{"formula": "Hf2SiO", "sg": "P63/mmc", "case": "+1.5% biaxial strain in the (0001) plane", "xc": "SG4", "energy relative to the unstrained cell [meV/atom]": 3.737, "mean in-plane stress, positive in tension [GPa]": 2.607}
{"formula": "CuAgSc2", "sg": "Cmcm", "xc": "DFT-PBEsol", "density of states within about 0.2 eV of the Fermi level [states/eV per atom]": 0.746, "shear modulus (Hill average) [GPa]": 31.94, "Young's modulus (Hill average) [GPa]": 86.05, "Poisson's ratio (Hill average)": 0.347, "longitudinal speed of sound in a polycrystal [km/s]": 4.757, "transverse speed of sound in a polycrystal [km/s]": 2.302}
{"formula": "ZnPd6Nb", "sg": "P4/mmm", "xc": "DFT-PBEsol", "bulk modulus [GPa]": 201}
{"formula": "ZnPt3Ca2", "sg": "R-3m", "xc": "DFT-PBEsol", "bulk modulus [GPa]": 127}
{"formula": "ordered In0.375Ga0.375Al0.25Sb", "sg": "R3m", "xc": "DFT-r2SCAN", "lattice constant a [Å]": 4.457, "lattice constant c [Å]": 87.44, "density [g/cm³]": 5.237, "mean distance to the nearest neighbour [Å]": 2.698}
{"formula": "ordered Ga1.5Al1.5BAs4", "sg": "R3m", "case": "on the lattice of Ga3Al3B2P8", "xc": "HISS+SOC", "theoretical smallest direct gap [eV]": 1.171}
{"formula": "ordered W0.5Mo0.5S1.5Se0.5", "sg": "P3m1", "case": "+1.2% uniaxial strain along [0001]", "xc": "GFN1-xTB (tight binding)", "remark": "doubtful: it relaxed to a cell whose proportions differ from the given one's by over 8%", "lowest optical phonon at the zone centre (negative if imaginary) [cm⁻¹]": 21.31}
{"formula": "LaBaNO", "sg": "R3m", "xc": "DFT-HSE06", "lowest optical phonon at the zone centre (negative if imaginary) [cm⁻¹]": 57.31}
{"formula": "ordered Ba0.8Sr0.2Te", "sg": "R-3m", "case": "+1.2% uniaxial strain along [0001]", "xc": "DFT-HSE06", "volume [Å³ per atom]": 42.6}
{"formula": "SnCu2", "sg": "P-3m1", "xc": "DFT-PBEsol", "volume [Å³ per atom]": 15.3}
{"formula": "SnTi3O8", "sg": "Immm", "xc": "DFT-HSE06", "remark": "doubtful: the cell and its end members may not have kept one structure", "energy of mixing from TiO2 and SnO2 in the P42/mnm structure [meV/atom]": 26.86}
{"formula": "In3ZrHf2", "sg": "Cmmm", "xc": "DFT-HSE06", "remark": "without LO-TO splitting", "highest zone-center phonon frequency [cm⁻¹]": 195}
{"formula": "TiIrRhCu", "sg": "Pmmm", "xc": "DFT (LDA)", "formation energy [eV per atom]": -0.55}
{"formula": "AlVNb", "sg": "Imma", "xc": "optB86b-vdW", "density of states within about 0.4 eV of the Fermi level [states/eV per atom]": 0.911}
{"formula": "V2CoO6", "sg": "C2/m", "xc": "optB86b-vdW", "remark": "doubtful: it includes the strain energy of another functional's geometry", "formation energy [eV per atom]": -2.12}
{"formula": "PbAl4Sb4S", "sg": "R3m", "case": "on the lattice of CdAl4Sb4S", "xc": "DFT-HSE06", "theoretical band gap [eV]": 1.10}